Computed values

r2SCAN meta-GGA run on double perovskite strontium copper tungstate finished: C16 = 3.5 GPa
r2SCAN meta-GGA run on Au7GaBi2 [P-4m2, tetragonal] finished: average Bader charge of Au = -0.30 e, average Bader charge of Ga = 0.68 e, average Bader charge of Bi = 0.71 e
r2SCAN meta-GGA run on BaIr2GaP [I4mm, tetragonal] finished: lightness (L*) = 71, a* value = 6, b* coordinate in CIELAB colour space = 3, colour coordinate C* (CIELAB) = 6
r2SCAN meta-GGA run on Y3CoAl [C2/m] finished: volume per atom = 24.8 Å^3/atom
r2SCAN meta-GGA run on Lu2GeO5 [Pnma] finished: Ge 4p orbital occupancy per atom = 1.0, VBM-referenced center of mass of the occupied Ge 4p partial DOS = -4.40 eV, O 2p orbital occupancy per atom = 5.0, VBM-referenced center of mass of the occupied O 2p partial DOS = -2.35 eV
r2SCAN meta-GGA run on Zr2TiNi2Pd2As4 [Pm, monoclinic] finished: electric field gradient Vzz at Ti = -1.33 ×10²¹ V/m², EFG asymmetry parameter η at the Ti site = 0.47, Ti quadrupolar coupling constant CQ (absolute value) = 7.93 MHz, highest-frequency Ti NQR line = 1.66 MHz
r2SCAN meta-GGA run on Sr2RhIr3Sn4 [P-4m2, tetragonal] finished: D(EF) = 0.49 per eV per atom
r2SCAN+rVV10 run on Eu3PbN [Pm-3m, cubic] finished: Pb 6p orbital occupancy per atom = 3.0, occupied Pb 6p band center relative to the Fermi level = -1.13 eV, N 2p orbital occupancy per atom = 4.0, occupied N 2p band center relative to the Fermi level = -2.35 eV
r2SCAN+rVV10 run on Tl2SrCeS4 [P2/m, monoclinic] finished: hull distance = 38 meV atom⁻¹, atomisation energy per atom = 4.46 eV per atom, mass density = 5.72 g/cm3, formation energy E_f calculated with spin–orbit coupling (SOC) = -1.506 eV per atom
r2SCAN+rVV10 run on RbHgIrCl6 [P312, trigonal] finished: formation enthalpy = -1.13 eV per atom
r2SCAN+U run on Li3Mn2Cl8 [C2/m, monoclinic] finished: product of resistivity and electron mean free path along the least favourable axis = 134 ×10⁻¹⁶ Ω m², current spin polarization = 100 %
r2SCAN meta-GGA run on Sc2Zr2Co2In5 [P2/m, monoclinic] finished: nearest-neighbour Co–Co distance = 2.59 Å, nearest-neighbour Sc–Co distance = 2.62 Å, nearest-neighbour Zr–Co distance = 2.66 Å, nearest-neighbour Co–In distance = 2.79 Å, nearest-neighbour In–In distance = 2.97 Å
r2SCAN+rVV10 run on WMoTe2Se2 [P-3m1] finished: bulk elastic modulus = 46 GPa
r2SCAN meta-GGA run on NpH3 [Cmc21] finished: depth of the other spin channel's band edge below the valence band maximum = 0.05 eV, energy of the other spin channel's band edge above the conduction band minimum = 0.03 eV
r2SCAN meta-GGA run on Pd6Ga2P [P-62m, hexagonal] finished: free-carrier plasma energy without interband screening = 4.63 eV, minimum unscreened ħω_p over polarizations = 4.14 eV, lowest bulk plasmon energy = 15.77 eV, fraction of incident sunlight absorbed by an opaque specimen = 43 %, luminous transmittance T_lum for a 10 nm thin film = 18 %, spectral width of the hyperbolic regime = 0.00 eV
r2SCAN meta-GGA run on Th4Cm3O14 [C2/m] finished: absolute local spin moment on curium including SOC = 5.64 μB